DFT results

a collision-limit estimate on ωB97M-V//PBE0-D3(BJ) gives the gas-phase reaction GaBr → Ga + Br (remark: not checked against measurements) a log10(k∞,max/s⁻¹) at 200 °C of -28.7, a log10(k∞,max/s⁻¹) at 300 °C of -21.2 and a log10(k∞,max/s⁻¹) at 400 °C of -15.8.
r²SCAN+rVV10 gives wurtzite AlN with Zn on 16.7% of the cation sites and Ta on 8.33% of the cation sites (stress-free, one quasi-random Al36Zn8Ta4N48 cell, uniform polarization reversal through the layered hexagonal structure) an average volume per cation in the transition-state structure of 20.57 Å³, a c/a ratio at the saddle point of 1.275 and a computed band gap (at the transition state) of 0.93 eV.
rev-vdW-DF2//r²SCAN+rVV10 gives the removal of one surface atom as Ni(g) on initially clean Ni(110) after adsorption of 2.9 H atoms per nm² (periodic surface cell, 0.68 nm² in area) (remark: not checked against measurements; an upper bound; its electronic state is in doubt) an E$_{rem}$, lowest value among the sites found, any ligands sourced from the surface of 5.28 eV.
r²SCAN-D4//PBE0-D3(BJ) predicts that the gas-phase reaction Ta(OtBu)5 + H2O → Ta(OH)(OtBu)4 + tBuOH (remark: not checked against measurements) has an enthalpy change of the reaction at 298 K of -0.4 kJ mol⁻¹.
scalar-relativistic MP2 predicts that an isolated pair of neutral Co and Sb atoms (lowest electronic state found, classical scattering by the repulsive part of the potential, by centre-of-mass energy) (remark: not checked against measurements; less sure, as one determinant describes the pair poorly; far from CCSD(T), as second order isn't enough) has a diffusion cross-section Q⁽¹⁾ at E = 100 eV of 4.36 Å².
transition-state theory on ωB97M-V//r²SCAN+rVV10 gives tetrakis(dimethylamido)hafnium adsorbed on a full inhibitor layer of bis(dimethylamino)dimethylsilane (bound by SiMe2(NMe2)2 + H* → SiC4H12N* + C2H7N; 2.0 per nm²), less one molecule per cell, on β-Si3N4(0001) with 6.0 OH and 6.0 NH per nm² (1.50 nm² cell, gas at 10 Pa) (remark: not checked against measurements; the slab has a lower form; with estimated vibrations) a log10 of the equilibrium fractional coverage by the intact molecule at 250 °C, ignoring reactions of -4.6.
rev-vdW-DF2 predicts that the transition state for diffusion of H into the Ni-terminated δ-Ni2Si(100) surface (axes b < a < c, 1.9 H atoms/nm², between its most stable site on the surface and that up to 2.15 Å deep) has a height of H relative to the top atomic plane of the clean surface of -2.24 angstrom, a distance from the hydrogen atom to its nearest nickel neighbor of 1.62 angstrom and an AIM atomic charge q_H of -0.14 e.
PBE0-D3(BJ) on r²SCAN+rVV10 geometries gives the reaction Si-N + HF → Si-F + H-N of one molecule with one Si-N bond in hydrogenated amorphous silicon carbonitride (SiCN:H) with 39% H (modelled as Si36N22C28H54) (at one 1.73 Å bond picked as typical, with the attacked Si bonded to 1 H and 3 N, and the leaving N to 3 Si at angles of 100° and 131° to the bond) (remark: the same calculation in r2SCAN+rVV10 missed its lab check on reaction energies; the glass is a bond-switching model; the attacked bond doesn't fully break) an energy of reaction from the separated gas molecule and glass, negative when energetically favored of -0.21 eV.
DFT-HSE06 predicts that an Al atom (bonded to 5 O at 1.83 to 1.89 Å; 2.6 Å from the defect's centre; 4.9 Å into the amorphous Al2O3 from the interface) at interstitial H (charge +1; 4.1 Å into the amorphous Al2O3 from the interface) in a stack of amorphous Al$_{2}$O$_{3}$ on an amorphous In$_{3}$GaZn$_{2}$O$_{8}$ substrate (remark: one small model of the interface; includes a wider rearrangement of the stack) has an Al IAO charge (ground state) of 1.33 e.
LAK on r²SCAN geometries predicts that an H atom (neighbours In at 1.75 Å (which has 3 O); nearest O at 2.97 and 2.97 Å) at an O vacancy holding one H (charge 0; as H on metal; the missing O was bonded to 2 In and 2 Zn; nearest metals In at 2.1 Å, Zn at 2.4 Å, In at 2.4 Å, Zn at 2.6 Å and Ga at 4.1 Å) in low-density a-InGaZnO$_{4}$ (ρ = 5.24 g/cm³) (remark: a learned potential made the glass; this form is never the stable one in HSE06) has an integrated s spin density within the atom's PAW sphere of 0.003 electrons.
r²SCAN ΔSCF on r²SCAN+rVV10 geometries gives a C atom (in C3H7Cl2Si; bonded to 2 H and 2 C) of the adsorbed product of the step O-H* + Si(nPr)Cl3 → O-Si(nPr)Cl2* + HCl on amorphous SiO$_{2}$ with 4.1 OH groups/nm² (θ = 0.69 nm⁻²) (remark: its lab check passed, but had no case like this; one small patch, and a learned potential made the glass; the surface is metastable, as it has a lower form; the product may have lower forms) a C 1s BE (vs. E$_{vac}$ of the adsorbate-free surface, one-point calibration to experiment) of 290.48 eV.
DFT-HSE06 gives a Si dangling bond (backed by three Si, a model of the Pb1 centre) near the interface of Si4O5N2 on Si(001) (1.1 Å into the Si from interface 2) (remark: one site in one model; this method failed its lab check) a charge transition level above the Si VBM for 0 → -1, at the fixed geometry of the initial charge state of 1.40 eV, a relaxation energy after the vertical transition from charge 0 to -1 of 0.27 eV, a charge transition level above the Si VBM for -1 → 0, at the fixed geometry of the initial charge state of 0.69 eV, a relaxation energy after the vertical transition from charge -1 to 0 of 0.44 eV and an offset ΔQ of the potential energy minima in the configuration coordinate diagram, 0/-1 of 2.6 amu^½ Å.